First-principles data

formula & space group & system & method & remark & result \\
\hline
NaLiGaSbS4 & P2/m, #10 & - & revPBE0 & - & computed smallest direct gap 2.333 eV \\
In7P2AsSb4 & R3m & - & r²SCAN & - & density 5.380 g/cm³; mean distance to the nearest neighbour 2.678 Å; lattice constant a 4.462 Å; lattice constant c 76.66 Å; mean distance from the In site to its 4 nearest neighbours 2.737 Å \\
TaCoPtAl5 & Pmm2, #25 & lattice parameters set to TaCoNiAl5 values & r2SCAN+rVV10 & - & density of states within about 0.2 eV of the Fermi level 0.350 states/eV per atom \\
tetragonal CHN & - & P = 1 GPa & PET-OMAD-S+D3(BJ) (machine-learned potential) & - & volume 11.1 Å³ per atom \\
MoIr3Al2 & P4/mmm, #123 & - & GGA-PBEsol & - & lowest optical phonon at the zone centre (negative if imaginary) 94.82 cm⁻¹ \\
Co2AgCu3 & P4/mmm, #123 & lattice parameters set to Pt2AgCu3 values & GGA-PBEsol & - & net magnetic moment 0.56 μB per atom \\
Ti2P2O9 & P21/c, #14 & uniaxial [010] strain of -1.6% & HSE & - & lattice constant a 5.171 Å; lattice constant b 10.96 Å; lattice constant c 14.57 Å; density 2.528 g/cm³; mean distance to the nearest neighbour 1.581 Å; shortest distance from Ti to its first shell of neighbours 1.699 Å \\
AlGa2N3 & Cmc21, #36 & - & GGA-PBEsol & - & lowest optical phonon at the zone centre (negative if imaginary) 151.6 cm⁻¹; mean electronic relative permittivity 5.328; long-wavelength refractive index (mean over directions) 2.308 \\
Ti3Rh6SnPb2 & Immm & on the lattice of Ti3Rh6SnGe2 & r2SCAN+SOC & - & density of states within about 0.4 eV of the Fermi level 0.477 states/eV per atom \\
Li3VSSe3 & R3m, #160 & - & SevenNet-0 (machine-learned potential) & - & shear modulus (Hill average) 5.57 GPa; Young's modulus (Hill average) 14.59 GPa; elastic constant C11 19.22 GPa; elastic constant C12 7.63 GPa; elastic constant C13 10.61 GPa; elastic constant C33 18.51 GPa \\
MgYRh2Si2 & P-3m1 & - & MS0 & - & volume 16.7 Å³ per atom \\
C5H7N11O6 & P-1 & at 1 GPa & r2SCAN+D3(BJ) & - & lowest optical phonon at the zone centre (negative if imaginary) 47.97 cm⁻¹ \\
CoAg2CuSn2 & Immm, #71 & - & GGA-PBEsol & not the ground state & density 9.222 g/cm³; mean distance to the nearest neighbour 2.637 Å; lattice constant a 3.871 Å; lattice constant b 4.197 Å; lattice constant c 12.76 Å; mean distance from the Co site to its 12 nearest neighbours 2.750 Å \\
antifluorite magnesium methanide & - & uniaxial [111] strain of +2% & vdW-DF-cx & - & volume 14.1 Å³ per atom \\
AlB3N2P2 & Pmm2, #25 & - & r²SCAN & - & volume 11.8 Å³ per atom \\
SrVI4 & P2/m & - & rev-vdW-DF2 & - & volume 37.6 Å³ per atom \\
AuBi & P63/mmc, #194 & - & WC+SOC & - & density of states within about 0.2 eV of the Fermi level 0.423 states/eV per atom \\
Pb3Cd2S5 & C2/m, #12 & - & GGA-PBEsol & - & formation energy -0.52 eV per atom \\
AgZn5 & Cmmm, #65 & uniaxial [010] strain of -2.25% & GGA-PBEsol & - & computed band gap 0.00 eV \\
Ce2N2Cl5 & Cmmm, #65 & P = 3 GPa & optB88-vdW & - & computed band gap 0.00 eV \\
Fe2Co3PtNi2 & Cmmm, #65 & - & EAM (force field) & - & lowest optical phonon at the zone centre (negative if imaginary) 85.65 cm⁻¹ \\
arsenic monoselenide (AsSe) & P21/c, #14 & +2% strain along the [010] axis, no transverse cell relaxation & r2SCAN+D3(BJ) & - & mean electron effective mass 0.62 electron masses \\
Nb4V2Mo3 & P-3m1, #164 & biaxial ε_∥ = +2%, (0001) plane & SevenNet-l3i5 (machine-learned potential) & - & energy relative to the unstrained cell 5.395 meV/atom; mean in-plane stress, positive in tension 2.620 GPa \\
CuZnHgBSe4 & I-4, #82 & uniaxial [100] strain of +1% & r²SCAN & - & computed band gap 0.47 eV \\